First-principles data

With HSE06+D3, we obtain for C18H8N4O2 (space group C2/m) (at 2 GPa) (remark: doubtful) a mean electron effective mass of 1.25 m_e.

With MS2, we obtain for GeSi8C3 (space group P3m1) (remark: doubtful: it includes the strain energy of another functional's geometry) a formation energy of 0.38 eV/atom.

Calculations on SbAlBr<sub>6</sub> (space group C2/m) with PBEsol+D3 yield a theoretical band gap of 2.83 eV.

With DFT-HSE06, we obtain for Ba<sub>4</sub>Si<sub>2</sub>N<sub>4</sub>Br<sub>2</sub>ICl (space group P1) a theoretical smallest direct gap of 3.831 eV.

With MS1, we obtain for FeIr<sub>4</sub>Ni<sub>4</sub> (space group I4/mmm) a net magnetic moment of 0.60 μB/atom.

Calculations on Ta<sub>3</sub>W<sub>3</sub>Ti<sub>2</sub> (space group Immm) (pressurized to 12 GPa) with DFT-r2SCAN yield a volume of 16.0 Å³/atom.

With PET-OMat-S (machine-learned potential), we obtain for ScY2AlGaN5 (space group Cm) a lowest optical phonon at the zone centre (negative if imaginary) of 98.74 cm⁻¹.

Calculations on FeCuSb2O6 (space group R3) with LDA+U yield a largest spin moment on one atom of 4.051 μB.

With OFR2, we obtain for YCo<sub>2</sub>Si<sub>2</sub> (space group I4/mmm) a theoretical band gap of 0.00 eV.

Calculations on Ca<sub>2</sub>LaInS<sub>4</sub> (space group Imma) (ordered Imma structure with 46% unlike-atom pairs) with DFT-PBEsol yield a formation energy of -1.74 eV/atom.

With BLYP+D3(BJ), we obtain for BaP<sub>2</sub>O<sub>4</sub>H<sub>4</sub> (space group Ccce) (+1% uniaxial strain parallel to [001]) (remark: doubtful: it relaxed to a cell whose proportions differ from the given one's by over 8%) a mean electron effective mass of 0.58 m_e.

With PET-OMat-S (machine-learned potential), we obtain for Ni3AgCu4In4 (space group P3m1) a volume of 15.3 Å³/atom.

With DFT-PBEsol, we obtain for Pt<sub>2</sub>AuAl (space group P4/mmm) a density of states within about 0.2 eV of the Fermi level of 0.258 states/eV per atom, a shear modulus (Hill average) of 58.21 GPa, a Young's modulus (Hill average) of 160.0 GPa, an elastic constant C11 of 313.0 GPa, an elastic constant C12 of 138.9 GPa and an elastic constant C13 of 187.4 GPa.

With optPBE-vdW, we obtain for BaMgCo<sub>5</sub>P<sub>2</sub> (space group P4/mmm) a net magnetic moment of 0.31 μB/atom.

With PET-OMAD-S (machine-learned potential), we obtain for Ca<sub>2</sub>Ir<sub>2</sub>In (space group Immm) a lowest optical phonon at the zone centre (negative if imaginary) of 96.01 cm⁻¹.

With v2-sregTM, we obtain for Hf2VSe4Te2 (space group C2/m) a net magnetic moment of 0.16 μB/atom.

With SCAN, we obtain for kotulskite (PdTe) (space group P6<sub>3</sub>/mmc) a density of states within about 0.2 eV of the Fermi level of 0.494 states/eV per atom and a mean Fermi velocity of 6.110 10⁵ m/s.

With DFT-r2SCAN, we obtain for Sr10N4SeS3 (space group P1) a volume of 25.5 Å³/atom.

Calculations on C<sub>5</sub>H<sub>5</sub>N<sub>3</sub>S (space group P-1) with r²SCAN+rVV10 yield a volume of 10.3 Å³/atom.

Calculations on YAu<sub>4</sub>Ag<sub>2</sub> (space group I4/mmm) ((001)-plane biaxial strain: +2%) with vdW-DF2 yield a density of states within about 0.2 eV of the Fermi level of 0.478 states/eV per atom.

Calculations on BeTl<sub>2</sub>GeTe<sub>4</sub> (space group I-42m) (ordered I-42m structure with 33% unlike-atom pairs) with DFT-PBEsol yield a density of states within about 0.4 eV of the Fermi level of 0.301 states/eV per atom and an energy relative to the I-42m order with 100% unlike pairs of 29.34 meV/atom.

Calculations on Cs<sub>2</sub>RhF<sub>5</sub> (space group P4/mmm) with SevenNet-0 (machine-learned potential) yield a formation energy of -2.25 eV/atom.

Calculations on Zr<sub>3</sub>MnPd<sub>4</sub> (space group P4/mmm) with MACE-MPA-0 (machine-learned potential) yield a volume of 17.6 Å³/atom.

Calculations on SnGeSi<sub>3</sub> (space group C2/m) with DFT-r2SCAN yield a volume of 23.2 Å³/atom.

Calculations on Zr<sub>4</sub>TiTaN<sub>6</sub> (space group Amm2) ((100)-plane biaxial strain: +1%) with DFT-r2SCAN yield a volume of 11.6 Å³/atom.

Calculations on TiFeNi2 (space group I4/mmm) with optB86b-vdW yield a density of states within about 0.2 eV of the Fermi level of 0.654 states/eV per atom, a mean Fermi velocity of 3.302 10⁵ m/s, a spin polarisation near the Fermi level of -49.06 % and a largest spin moment on one atom of 2.006 μB.

Calculations on Fe<sub>2</sub>B (space group I4/mcm) (pressurized to 1.5 GPa) with MVS yield a net magnetic moment of 1.54 μB/atom. In experiments on Fe2B (Al2Cu type, I4/mcm) at ambient pressure, the saturation moment per atom is 1.28 μB (bulk magnetic measurements).

With TASK, we obtain for CH<sub>4</sub>N<sub>2</sub>Se (space group Pmc2<sub>1</sub>) (pressurized to 3 GPa) a theoretical band gap of 3.64 eV.

Calculations on Ba<sub>8</sub>LaYC<sub>10</sub> (space group P4) with DFT-r2SCAN yield a formation energy of 1.07 eV/atom.

With DFT-r2SCAN, we obtain for CoPdO<sub>3</sub> (space group R3c) a volume of 9.9 Å³/atom.

With DFT-PBEsol, we obtain for Nb8Co4SnSb3 (space group Cm) (on the lattice of Hf8Co4SnSb3) a net magnetic moment of 0.21 μB/atom.

Calculations on CoNi<sub>12</sub>Au<sub>3</sub> (space group P4/mmm) with DFT-r2SCAN yield a volume of 11.9 Å³/atom.